Calculations on NaFeF3 (Cmcm) with r2SCAN+U yield a crystal density of 3.85 g/cm^3 and an energy above the lowest-energy combination of other phases of 7 meV per atom.
Calculations on CdMg2Sb2 (P-4m2) with r2SCAN yield a crystal density of 4.52 g/cm^3, a cohesive energy per atom of 2.23 eV atom⁻¹ and a N(EF) of 0.021 per eV per atom.